DFT results

## germanium, Rh substitutional (RhGe), q = -1
GGA-PBEsol results
remark: rough, as its electronic state depends on the k-points; the host's gap nearly or wholly closes in this functional; the force constants are rough; sensitive to a small gap between the defect's levels
radial force constant kr between Rh and each of its 4 nearest Ge neighbours: 9.5 eV/Å²